WMo (Cmmm) / PET-MAD-S 1.6 (machine-learned potential) / volume 15.9 Å³ per atom
HfTiNbN3 (P-3m1), +3% uniaxial strain along [0001] / r2SCAN meta-GGA / density of states within about 0.4 eV of the Fermi level 0.393 states/eV per atom / energy relative to the unstrained cell 8.537 meV/atom / uniaxial stress, positive in tension 8.768 GPa
VO₂ (I4₁/amd) / DFT (PBE) / density 4.175 g/cm³ / mean distance to the nearest neighbour 1.924 Å / lattice constant a 3.767 Å / lattice constant c 9.297 Å / shortest distance from V to another atom 1.924 Å [experiment: VO2 (monoclinic, P21/c): density 4.65 g/cm³ (X-ray density)]
Zn₃S₂Se (C222) / DFT (PBE) / longest distance from S to its first shell of neighbours 2.414 Å
CsRbCl2 (R-3m) / DFT (PBE) / elastic constant C33 19.50 GPa / elastic constant C44 9.59 GPa / Poisson's ratio (Hill average) 0.280 / longitudinal speed of sound in a polycrystal 2.752 km/s / transverse speed of sound in a polycrystal 1.522 km/s / elastic Debye temperature 146.6 K
Sc₂YN₃ (I4/mmm) / DFT (PBE) / density of states within about 0.2 eV of the Fermi level 0.020 states/eV per atom
Ti₅C₂N₃ (R3̄m) / DFT (PBE) / density of states within about 0.2 eV of the Fermi level 0.339 states/eV per atom
Cd₂MnO₄ (Fmmm), at 5 gigapascals / r2SCAN meta-GGA / largest spin moment on one atom 2.675 μB
Na4Ga4SSe7 (P3m1) / DFT-LDA / density of states within about 0.4 eV of the Fermi level 0.791 states/eV per atom
Mo₃SnS₈, freestanding sheet / vdW-DF-C09 / density of states within about 0.2 eV of the Fermi level 0.451 states/eV per atom
Pd2CoNi (Fm-3m), at 6 GPa / RPBE / density of states within about 0.2 eV of the Fermi level 1.165 states/eV per atom / mean Fermi velocity 2.552 10⁵ m/s / spin polarisation near the Fermi level -75.15 % / largest spin moment on one atom 2.136 μB
Ba₂TiMoO₆ (P4/mmm), uniaxial strain ε = -1.2% along [110] / PET-MAD-S 1.6 (machine-learned potential) / volume 12.9 Å³ per atom